DFT results

## RbCrSe2 (R-3m), spins parallel
HSE06 hybrid DFT results
magnetization M: 0.8 μB/atom

## Fe2InSi (P4/mmm), on the lattice of Fe2AlSi
r2SCAN meta-GGA results
magnetization M: 0.1 μB/atom

## TaNi₃Si₂ (C2/m)
HSE06 hybrid DFT results
average volume per atom: 12 Å³/atom

## SrVF₆ (R3̄m)
HSE06 hybrid DFT results
formation energy: -3.5 eV/atom

## TaVW₆S₁₂Se₄ (Imm2)
rVV10 results
calculated density: 7.264 g/cc
average nearest-neighbor distance ⟨dNN⟩: 2.469 Å
lattice parameter along the a axis: 3.264 Å
b-axis lattice constant: 50.47 Å
unit-cell edge length c: 5.650 Å
V-site bond length averaged over the 6 nearest neighbours: 2.517 Å

## downeyite (selenious anhydride), pressurized to 4.5 GPa
DD-RSH-CAM results
threshold energy for strong absorption (10 per micrometer): 6.449 eV
reflectance at 589 nm: 11.02 %
refractive index n (λ = 589 nm): 1.994
absorption index k at 589 nm: 0.000
refractive index n (λ = 193 nm): 2.796
absorption index k at 193 nm: 0.117
measured: SeO2 (P42/mbc) at ambient pressure: refractive index 1.76 (at 589 nm)

## Zr₂HfTaC₂N₂ (C2/m)
HSE06 hybrid DFT results
average volume per atom: 12 Å³/atom

## NbS₂ (niobium(IV) sulfide) (Pa3̄)
rVV10 results
formation energy: -0.8 eV/atom
measured: NbS2 (phase not stated): formation enthalpy -356 kJ/mol (298.15 K)

## MnCo3Ga2 (P-3m1)
MACE-MPA-0 (machine-learned potential) results
bulk modulus B0: 173 GPa

## Ce₂Ag₂O₂TeS (Imma)
HSE06 hybrid DFT results
largest single-site spin moment (m_max): 0.959 Bohr magnetons

## ordered SrTe₀.₇₅S₀.₂₅ (Pm3̄m), +1% uniaxial deformation along [001]
r2SCAN meta-GGA results
average volume per atom: 36 Å³/atom

## NiPt₃S₄ (Fmmm)
SevenNet-l3i5 (machine-learned potential) results
formation energy: -0.4 eV/atom

## PtSnMoS₆ (P3m1), same cell size and shape as PtSnMoSe₆
DFT-LDA results
computed electronic band gap: 0.0 eV

## VNi₂S₆ (C2/m)
rVV10 results
bulk modulus B0: 45 GPa

## ordered LiSrAs₀.₇₅P₀.₂₅ (Pm), pressurized to 2 GPa
BEEF-vdW results
average volume per atom: 22 Å³/atom

## MoP₂ (molybdenum diphosphide) (C2/m)
GGA-PBEsol results
average volume per atom: 14 Å³/atom